Calculated properties

Calculations on rhombohedral PtSiBi (space group #166) with r2SCAN+rVV10 yield a strain ε of the layer when freed from the bulk of -0.9 %, a centre-to-centre layer separation in the crystal of 9.21 Å and a shortest interlayer contact distance d_min of 3.60 Å. With r2SCAN+rVV10, we obtain for monoclinic ZnMnIn4S8 (space group #8) a strain ε of the layer when freed from the bulk of -0.2 %, a centre-to-centre layer separation in the crystal of 12.45 Å and a shortest interlayer contact distance d_min of 3.64 Å. With r2SCAN+rVV10, we obtain for InGaSeS (space group P3m1) a strain ε of the layer when freed from the bulk of -0.2 %, a centre-to-centre layer separation in the crystal of 8.11 Å and a shortest interlayer contact distance d_min of 3.83 Å. Calculations on trigonal CaTi8S16 (space group #164) with r2SCAN+rVV10 yield a strain ε of the layer when freed from the bulk of 0.0 %, a centre-to-centre layer separation in the crystal of 12.52 Å and a shortest interlayer contact distance d_min of 3.50 Å. Calculations on InSb2Te4 (space group R-3m) with r2SCAN+rVV10 yield a strain ε of the layer when freed from the bulk of -0.5 %, a centre-to-centre layer separation in the crystal of 13.94 Å and a shortest interlayer contact distance d_min of 3.83 Å. With r2SCAN+rVV10, we obtain for tetragonal Y3Ru2 (space group #139) a strain ε of the layer when freed from the bulk of -0.6 %, a centre-to-centre layer separation in the crystal of 9.65 Å and a shortest interlayer contact distance d_min of 3.88 Å. With r2SCAN+rVV10, we obtain for trigonal Pt2Bi3Te (space group #164) a strain ε of the layer when freed from the bulk of 1.1 %, a centre-to-centre layer separation in the crystal of 5.55 Å and a shortest interlayer contact distance d_min of 3.44 Å. Calculations on trigonal Ti2TaS6 (space group #162) with r2SCAN+rVV10 yield a strain ε of the layer when freed from the bulk of 0.0 %, a centre-to-centre layer separation in the crystal of 5.82 Å and a shortest interlayer contact distance d_min of 3.51 Å. Calculations on Nb3S2 (space group I4/mmm) with r2SCAN+rVV10 yield a strain ε of the layer when freed from the bulk of -0.2 %, a centre-to-centre layer separation in the crystal of 7.72 Å and a shortest interlayer contact distance d_min of 3.43 Å. Calculations on YCBr (space group C2/m) with r2SCAN+rVV10 yield a strain ε of the layer when freed from the bulk of 0.0 %, a centre-to-centre layer separation in the crystal of 9.81 Å and a shortest interlayer contact distance d_min of 3.86 Å. With r2SCAN+rVV10, we obtain for Mg2Al2Se5 (space group P-3m1) a strain ε of the layer when freed from the bulk of 0.0 %, a centre-to-centre layer separation in the crystal of 16.03 Å and a shortest interlayer contact distance d_min of 4.03 Å. With r2SCAN+rVV10, we obtain for rhombohedral Sr2PdSi (space group #160) a strain ε of the layer when freed from the bulk of 2.2 %, a centre-to-centre layer separation in the crystal of 8.18 Å and a shortest interlayer contact distance d_min of 4.78 Å. With r2SCAN+rVV10, we obtain for AsTeCl (space group P3m1) a strain ε of the layer when freed from the bulk of 0.0 %, a centre-to-centre layer separation in the crystal of 6.11 Å and a shortest interlayer contact distance d_min of 3.64 Å. Calculations on hexagonal Ba2Rh (space group #186) with r2SCAN+rVV10 yield a strain ε of the layer when freed from the bulk of -0.3 %, a centre-to-centre layer separation in the crystal of 7.05 Å and a shortest interlayer contact distance d_min of 4.67 Å. With r2SCAN+rVV10, we obtain for rhombohedral BaSrZn2 (space group #160) a strain ε of the layer when freed from the bulk of 0.6 %, a centre-to-centre layer separation in the crystal of 8.10 Å and a shortest interlayer contact distance d_min of 4.74 Å. With r2SCAN+rVV10, we obtain for monoclinic Fe2TiTe3 (space group #11) a strain ε of the layer when freed from the bulk of 0.0 %, a centre-to-centre layer separation in the crystal of 6.93 Å and a shortest interlayer contact distance d_min of 3.94 Å.